Compound; Space group; System; Method; Remark; Result
ReO2(AsO4); P-1; (001) facet; HSE06, as a correction to r²SCAN+rVV10; -; "ionization energy (HSE06) 9.67 eV; HSE06 electron affinity of the most stable surface 5.39 eV"
YScN2 (10-14); R-3m; -; HSE06, as a correction to r²SCAN+rVV10; -; "ionization energy (HSE06) 3.80 eV; HSE06 electron affinity of the most stable surface 2.86 eV"
W2Mo7Se4S62 (001); C2; against: water; HSE06, as a correction to r²SCAN+rVV10; -; "ionization energy (HSE06) 5.90 eV; HSE06 electron affinity 3.53 eV"
Ga(OH)2F; P-1; (100) surface; HSE06, as a correction to r²SCAN+rVV10; about 0.6 eV less on a face of like energy; "ionization energy (HSE06) 10.05 eV; HSE06 electron affinity 4.15 eV"